otherwise clean InAs(001)-β2(2×4), reaction AsH3(g) + CH3* → AsH2* + CH4(g) (exchange with a surface group; the molecule's H atom bonds to the surface group's C atom, and the rest of the molecule stays on the surface) at a surface In atom at the trench's edge, a neighbouring As bears H, 2.96 nm² cell by r2SCAN+rVV10 => H-C distance at the transition state (a bond that the reaction forms) 1.45 Å, As-H distance at the transition state (a bond that the reaction breaks) 1.81 Å, In-C distance at the transition state (a bond that the reaction breaks) 2.38 Å, lower bound on the transition state's imaginary frequency 1168 cm-1